Relaxed structures from a DFT study of the recoil ejection of H2O from the surface of α-cristobalite SiO2(101) with 4.9 single silanols per nm², then modified (added HF: 1.2 per nm²)

They can include metastable forms, forms that only their symmetry keeps from distorting, and reference structures, such as a clean host or a free molecule. Many lattices were held, and may come from another functional. Learned potentials proposed many of the starting structures, and made any amorphous part.

A slab (2 F, 18 H, 64 O and 32 Si atoms), relaxed in r2SCAN with the first 40 atoms held:
116
Lattice="12.8567 0 0 -2.0524 12.6918 0 0 0 23.5" pbc="T T F"
H 7.08 2.814 2
H 3.353 5.987 2
H -0.375 9.16 2
H 8.755 12.333 2
H 1.73 0.184 2.474
H 10.859 3.357 2.474
H 7.132 6.53 2.474
H 3.405 9.703 2.474
O 5.86 1.102 3.332
O 2.133 4.275 3.332
O 11.262 7.448 3.332
O 7.535 10.621 3.332
Si 6.589 2.542 3.355
Si 2.862 5.715 3.355
Si -0.866 8.888 3.355
Si 8.264 12.061 3.355
Si 2.254 0.295 3.843
O 9.267 0.518 3.773
Si 11.383 3.467 3.843
O 5.539 3.691 3.773
Si 7.656 6.64 3.843
O 1.812 6.864 3.773
Si 3.929 9.813 3.843
O 10.941 10.037 3.773
O 0 2.816 3.898
O 9.129 5.989 3.898
O 5.402 9.162 3.898
O 1.675 12.335 3.898
Si 5.232 0.017 4.345
O 2.383 1.84 4.29
Si 1.505 3.19 4.345
O 11.512 5.013 4.29
Si 10.634 6.363 4.345
O 7.785 8.186 4.29
Si 6.907 9.536 4.345
O 4.058 11.358 4.29
O 7.806 2.577 4.414
O 4.078 5.75 4.414
O 0.351 8.923 4.414
O 9.481 12.096 4.414
Si 5.373 4.89 4.849
Si 1.647 8.066 4.847
Si 9.105 1.718 4.856
O 10.403 2.68 4.86
O 6.679 5.844 4.867
O 2.956 9.013 4.864
Si 10.785 11.239 4.856
O -0.775 12.199 4.857
O 5.285 0.669 5.817
O 1.525 3.838 5.825
O 10.607 6.961 5.85
O 6.901 10.122 5.851
O 5.151 4.317 6.344
O 1.425 7.499 6.341
O 8.944 1.147 6.36
O 10.659 10.673 6.364
O 0.121 2.154 7.24
O 1.92 11.61 7.231
Si 4.678 0.373 7.277
Si 0.912 3.562 7.288
Si 10.062 6.786 7.358
Si 6.366 9.939 7.361
O 9.262 5.378 7.466
O 5.642 8.491 7.493
O 3.6 1.518 7.643
O -0.102 4.743 7.711
O 5.322 11.111 7.718
Si 2.011 7.657 7.839
O 9.078 7.988 7.769
Si 9.459 1.313 7.89
Si 5.683 4.431 7.864
O 3.482 6.992 7.91
Si -1.653 10.888 7.881
O 7.165 3.801 7.971
O 10.938 0.707 8.094
O -0.177 10.277 8.1
O -1.551 12.455 8.25
O 9.574 2.884 8.278
O 5.831 5.978 8.322
O 2.179 9.199 8.271
O 5.842 0.436 8.39
Si 12.474 1.105 8.373
O 2.097 3.55 8.386
Si 8.666 4.197 8.372
O 11.306 6.814 8.389
Si 4.976 7.334 8.379
O 7.598 10.042 8.396
Si 1.375 10.598 8.379
Si 3.385 2.655 8.775
O 4.679 3.628 8.838
Si -0.272 5.922 8.805
Si 5.087 12.266 8.845
O 8.431 0.555 8.867
O 1.03 6.873 8.85
Si 8.885 9.179 8.863
O 10.192 10.127 8.872
O -0.211 1.788 9.843
O 1.607 11.282 9.838
F 8.677 4.682 9.894
F 4.942 7.809 9.901
H 0.677 1.754 10.231
O 3.028 1.97 10.205
H 2.514 11.272 10.189
O -0.567 5.331 10.293
O 8.561 8.646 10.347
O 4.724 11.651 10.284
H 3.394 1.097 10.399
H -0.482 4.382 10.445
H 5.348 11.019 10.744
H 9.148 7.976 10.797
H 10.811 6.39 11.187
H 7.102 9.542 11.161
H 9.358 5.934 11.277
H 5.674 9.036 11.355
O 9.932 6.687 11.478
O 6.219 9.826 11.469
